the gas-phase dissociative electron attachment e⁻ + ZrCp(OH) → Zr(OH)⁻ + Cp; ωB97M-V//ωB97X-D3(BJ) (remark: not checked against measurements); thermochemical threshold energy at 0 K: 4.04 eV
CO⁺ + CuCl + 2e⁻ fragmentation channel of gas-phase CuCl(CO) under electron impact; CCSD(T)//ωB97X-D3(BJ) (remark: not checked against measurements); thermochemical threshold energy at 0 K: 15.89 eV
gas-phase dissociative electron attachment e⁻ + In(Me-amd) → In⁻ + Me-amd, Me-amd: N,N'-dimethylacetamidinato; PBE0-D3(BJ)//ωB97X-D3(BJ) (remark: not checked against measurements; an atom's spin-orbit lowering may be too small); thermochemical threshold energy at 0 K: 2.75 eV
fragmentation of gaseous Sb(NH2)3 into Sb(NH2)2 and NH2⁻ upon electron capture; B2GP-PLYP-D3(BJ)//ωB97X-D3(BJ) (remark: not checked against measurements); thermochemical threshold energy at 0 K: 2.24 eV
gas-phase dissociative ionization e⁻ + iPr-fmd → (CH3)2CHNCHN + iPr⁺ + 2 e⁻, parent molecule: the neutral radical of the N,N'-diisopropylformamidinato ligand; CCSD(T)//ωB97X-D3(BJ) (remark: not checked against measurements); thermochemical threshold energy at 0 K: 10.72 eV
the gas-phase ion-pair formation e⁻ + TaBr5 → TaBr4⁺ + Br⁻ + e⁻; r2SCAN-D4//ωB97X-D3(BJ) (remark: not checked against measurements); thermochemical threshold energy at 0 K: 6.43 eV
electron-induced dipolar dissociation of gaseous SiF4(NH3) into F⁻ and SiF3(NH3)⁺; B2GP-PLYP-D3(BJ)//ωB97X-D3(BJ) (remark: not checked against measurements); thermochemical threshold energy at 0 K: 8.90 eV
the gas-phase dissociative electron attachment e⁻ + Nb(OH) → Nb + OH⁻; B2GP-PLYP-D3(BJ)//ωB97X-D3(BJ) (remark: not checked against measurements); thermochemical threshold energy at 0 K: 3.04 eV